First-principles data

At the rSCAN level, Hf2MoRu (space group P4/mmm, tetragonal) shows an electronic density of states near the Fermi level (within about 0.2 eV) of 0.809 states/eV per atom and a mean Fermi speed of 5.116 10⁵ m/s. According to DFT-PBEsol, PtPbSbO6 (space group P312, trigonal) has an electronic density of states near the Fermi level (within about 0.2 eV) of 0.338 states/eV per atom, a Voigt–Reuss–Hill shear modulus of 49.85 GPa, an aggregate Young's modulus Y (VRH) of 127.2 GPa, a C11 of 226.6 GPa, a C12 of 108.3 GPa and a C13 of 58.26 GPa.